PBEsol run on Al at the Σ7 (111) twist grain boundary in fcc Cu, 0.86 solute atoms per nm² (remark: the same calculation in r2SCAN missed its lab check) finished: ΔE_seg of the lowest-energy segregation site vs. the most stable bulk Cu site (negative = favourable) = -0.08 eV
r2SCAN run on bcc Mo Σ3 (111)[11̄0] symmetric tilt grain boundary containing Fe solute, energetically preferred interstitial position, 0.69 nm² of boundary area per solute atom (remark: this method missed its lab check) finished: segregation energy from substitutional solution in bulk molybdenum (negative when the solute is bound) = -0.44 eV
optB88-vdW//rev-vdW-DF2 run on Al/Ir-terminated IrAl(110) with adsorbed cyclo-C(CH₂CH₃)CH₂CH₂CHCH (remark: the same calculation in rev-vdW-DF2 missed its lab check) finished: formation energy w.r.t. CH₄(g) + H₂(g) = 5.13 eV
DD-PBE0 run on O-site Cl in amorphous In-Zn mixed oxide ([In]:[Zn] = 1:2), E_F = E_CBM, μ referenced to ½Cl₂ and ½O₂ (remark: a learned potential made the glass; not checked against measurements; some of its traps are shallow in r2SCAN, and may ionise in a larger cell) finished: site-to-site standard deviation of the formation energy in charge state -1 = 0.94 eV
harmonic transition-state theory on rev-vdW-DF2 run on cyclo[BBB](ad) → BBB(ad) isomerization at the Rh(111) surface (remark: this method missed its lab check on barriers; the saddle has no imaginary mode on a rigid slab) finished: decadic logarithm of the forward rate coefficient in s⁻¹ at 200 °C = 12.8, decadic logarithm of the forward rate coefficient in s⁻¹ at 300 °C = 12.8, decadic logarithm of the forward rate coefficient in s⁻¹ at 400 °C = 12.8, log10 of the reverse rate constant in s⁻¹ at 300 °C = 4.9
HSE06-D3(BJ)//r2SCAN+rVV10 run on amorphous Ta₂O₅ film surface with an areal OH density of 4.7/nm², tetrakis(dimethylamido)hafnium adsorbed on a full inhibitor layer of acetylacetone (enol) (bound by Hacac + OH* → C5H7O2* + H2O; 3.1 per nm²), A = 1.27 nm² per cell (remark: not checked against measurements; one patch of a glass that a learned potential made; the slab has a lower form) finished: E_ads of the molecule (negative = bound) = -0.89 eV
detailed balance with unit sticking on optB88-vdW//rev-vdW-DF2 run on CH₂CHOH on Co(0001) (remark: the same calculation in rev-vdW-DF2 missed its lab check on binding energies) finished: desorption rate constant at 200 °C, log10(k/s⁻¹) = 7.1, desorption rate constant at 300 °C, log10(k/s⁻¹) = 8.9, desorption rate constant at 400 °C, log10(k/s⁻¹) = 10.1
PBEsol run on P42/nmc tetragonal ZrO₂ containing 6.25% titanium on the metal sites, zero stress, one Zr₃₀Ti₂O₆₄ special quasirandom structure (SQS) (remark: the same calculation in r2SCAN+rVV10 missed its lab check) finished: total energy difference with respect to the polar Pca2_1 polymorph = 18.9 meV per formula unit
ωB97M-V/SMD//B3LYP-D4 run on Si–N bond-breaking reaction between HF₂⁻ and a cluster mimicking silicon nitride (Si(NH₂)(OH)₂-NHSiH₃) under aqueous conditions, 3 additional explicit water molecules, 1 M etchant, associative mechanism (remark: this method missed its lab check) finished: Gibbs energy change ΔG for forming the prereaction complex from the separated reactants at 25 °C = 8.7 kJ/mol, ΔG‡(TS1) vs. separated reactants (Si–F formation, 25 °C) = 26.0 kJ/mol, G_rel of the 1st intermediate (adduct, T = 25 °C, referenced to separated reactants) = -33.1 kJ/mol, G(INT2, adduct) − G(separated reactants) at 25 °C = 28.5 kJ/mol, G(INT3, adduct) − G(separated reactants) at 25 °C = 8.2 kJ/mol, free energy of the Si–N bond-breaking transition state TS4 relative to the isolated reactants at 25 °C = 15.3 kJ/mol
HSE06 on r2SCAN geometries run on amorphous InGaZnO4 of low density (5.53 g/cm³), In atom (bonded to 5 O; to 6 O without the defect; 2.58 Å from the defect) at an O vacancy holding one H (charge -1; as H on metal; the missing O was bonded to 3 In and 1 Ga; nearest metals Ga at 1.9 Å, In at 2.6 Å, In at 2.7 Å, In at 3.1 Å and Ga at 3.2 Å) (remark: such values missed their lab check, which had only other elements; a learned potential made the glass; metals trap two of the electrons, and in HSE06 such forms are almost never as stable as charge +1; includes a lasting rearrangement of the glass) finished: quadrupole coupling constant C_Q of ¹¹⁵In = 252 MHz
PBEsol on r2SCAN+rVV10 geometries run on the 180° domain wall on (10-10) in wurtzite Al0.500Mg0.250Ti0.250N, the zigzag inversion boundary IDB*, one random arrangement of 216 sites (remark: not checked against measurements) finished: domain wall energy = 154 mJ/m², mean ΔE_DW,mig (flat wall, single step) = 252 mJ/m²
r2SCAN run on monoclinic HfO2 (P21/c), Ba on Hf's site next to N on O's site, charge +3, at a 3-fold site of O, C1 symmetry, local vibrational mode: the highest of 2, mainly a stretch of O-N (remark: its lab check passed, but had no case like this) finished: harmonic ¹⁴N → ¹⁵N isotope shift for the defect N atom = -27.4 cm^-1, ¹⁶O → ¹⁸O isotope shift of the harmonic frequency for an O atom 1.25 Å from the defect N atom = -26.9 cm^-1
r2SCAN+rVV10 run on Al(111) whose terrace holds 3.6 Cl atoms per nm², etch step *AlCl + *Cl → AlCl2(g) (the Al is an adatom, and takes Cl from the terrace), surface area of 1.10 nm² per cell (remark: not checked against measurements; another form of the site takes a further ligand with no barrier; other bonds change too; the open-shell product is less sure; the saddle may be that of another motion) finished: overall barrier height with desorption, max(E_j − E_i) for state j after state i = 2.19 eV
HSE06 (partly with r2SCAN force constants) + T-matrix and Boltzmann transport run on 4H-SiC (P63mc), Pt on C's site, 4H polytype, quasi-cubic (k) C site, neutral, 1e20 defects/cm³ (remark: the same calculation in r2SCAN missed its lab check; from a small supercell, whose images affect the defect strongly) finished: mode-averaged phonon-defect scattering rate at 2 THz with only the interatomic force constants (IFCs) perturbed = 0.27 ns⁻¹, mode-averaged phonon-defect scattering rate at 3 THz with only the interatomic force constants (IFCs) perturbed = 1.6 ns⁻¹, mode-averaged phonon-defect scattering rate at 4 THz with only the interatomic force constants (IFCs) perturbed = 6.4 ns⁻¹, mode-averaged phonon-defect scattering rate at 6 THz with only the interatomic force constants (IFCs) perturbed = 74 ns⁻¹, mode-averaged phonon-defect scattering rate at 8 THz with only the interatomic force constants (IFCs) perturbed = 160 ns⁻¹, mode-averaged phonon-defect scattering rate at 12 THz with only the interatomic force constants (IFCs) perturbed = 120 ns⁻¹
r2SCAN run on intermetallic CuAl₂ (I4/mcm), substitutional Mg impurity at the Al site (remark: not checked against measurements) finished: formation energy above that of the most favorable Mg site, at the Cu-rich extreme where the formation energy of a native defect falls to zero = 0.00 eV, formation energy above that of the most favorable Mg site, at the Al-rich extreme where the formation energy of a native defect falls to zero = 0.00 eV, formation energy above that of the most favorable Mg site, for chemical potentials at the middle of their allowed range = 0.00 eV
r2SCAN+rVV10 run on Ce-substituted HfO₂ (monoclinic, P21/c) with a Ce cation fraction of 6.25%, in-plane lattice fixed to the polar phase's (001) plane at -2% biaxial strain, most stable orientation of this phase, one Hf₃₀Ce₂O₆₄ special quasirandom structure finished: monoclinic angle = 97.9 degrees, volume per cation site = 33.78 Å3, mean biaxial stress (tension positive) = -10.0 GPa
LDA run on gadolinium-doped Hf₀.₅Zr₀.₅O₂ in the polar Pca2_1 phase, Gd on 6.25% of cation sites with compensating V_O on 1.56% of O sites, (001) film, in-plane biaxial strain +1%, a single quasi-random Hf₁₅Zr₁₅Gd₂O₆₃ configuration (remark: not checked against measurements) finished: average clamped static dielectric constant = 23.8, static dielectric constant normal to the film at fixed strain = 24.8, direction-averaged optical permittivity = 5.26, static dielectric constant for E ∥ a (long axis), clamped cell = 20.8, clamped static relative permittivity along b = 25.9, static dielectric constant along the polar c axis at fixed strain = 24.8
r2SCAN ΔSCF on r2SCAN+rVV10 geometries run on TiN(111) covered by 2/3 ML O + 1/3 ML OH, both on the N sites that continue the bulk lattice, F atom (bonded to B; accepting an H bond from O; one of 3 alike) of intact adsorbed BF3, adsorption density 1.08 nm⁻² (remark: not checked against measurements; an idealized termination) finished: BE(F 1s) + Φ(adsorbate-free surface) − BE(F 1s, F bonded to B in BF₃ gas) = -5.10 eV, initial-state component of the F 1s binding energy shift with respect to F bound to B in gaseous BF₃, vacuum-referenced by adding the adsorbate-free surface's work function = -2.67 eV, final-state relaxation contribution to the F 1s chemical shift from fluorine bonded to boron in the free BF₃ molecule, vacuum-referenced by adding the adsorbate-free surface's work function = -2.43 eV
ωB97M-V//ωB97X-D3(BJ) run on gas-phase dissociative electron attachment e⁻ + SiCl(NMe2) → SiCl⁻ + NMe2 (remark: not checked against measurements) finished: 0 K thermochemical threshold energy = 2.97 eV
optB88-vdW//rev-vdW-DF2 run on bond cleavage in SiF₄* forming SiF₃* + F* on Si-terminated tetragonal MoSi₂(112) after preadsorption of 14.5 F atoms nm⁻², in-plane cell area 1.24 nm² (remark: the same calculation in rev-vdW-DF2 missed its lab check on clean surfaces' barriers; the surface itself rearranges; the layer rearranges into a higher form than its reference, and a lower one may exist; an adsorbed state may be short-lived; the layer has a lower arrangement that the search missed; counts from the reactant's rearranged layer; the top may be too high, as its layer is in a higher form than the reactant's; may include a further rebuilding of the surface; only an estimate, as no saddle converged) finished: reverse activation barrier from the separately adsorbed products = 2.32 eV
PBEsol on rescaled r2SCAN geometries run on Ru (P6₃/mmc), self-supporting film (orientation (0001), thickness 1.71 nm), 8-atomic-layer slab, ordered H adsorption on the top side at a coverage of 7.9 × 10¹⁴ atoms/cm² (remark: this method missed its lab check on elements' work functions) finished: WF (avg. of top and bottom faces) = 5.14 eV
r2SCAN+rVV10 run on Ni_6 on α-cristobalite SiO₂(101) with 4.9 F/nm², lowest-energy isomer identified, without surface reaction (remark: this method missed its lab check; an atom lies within the surface; includes the cost of raising sunken adatoms to the surface; rests on an intact structure that is metastable against reacting with the surface) finished: average adatom–adatom binding energy per atom of the cluster, isolated-adatom reference (positive = attractive) = 1.74 eV, ΔE for detaching one adatom to infinite separation on the surface = 2.19 eV
a collision-limit estimate on r2SCAN-D4//PBE0-D3(BJ) run on gas-phase reaction RhCp(CO)(N2) → RhCp(N2) + CO (remark: not checked against measurements) finished: log10 of an upper bound on the high-pressure rate constant in s⁻¹ at 200 °C = -7.4, log10 of an upper bound on the high-pressure rate constant in s⁻¹ at 300 °C = -2.8, log10 of an upper bound on the high-pressure rate constant in s⁻¹ at 400 °C = 0.4
r2SCAN+rVV10 run on polar orthorhombic (Pca21) Hf0.5Zr0.5O2 with Er on 12.5% of the cation sites and compensating vacancies on 3.12% of the O sites, stress-free, one quasi-random Hf14Zr14Er4O62 cell finished: average clamped static dielectric constant = 24.1, static dielectric constant for E ∥ a (long axis), clamped cell = 20.3, clamped static relative permittivity along b = 24.0, static dielectric constant along the polar c axis at fixed strain = 28.0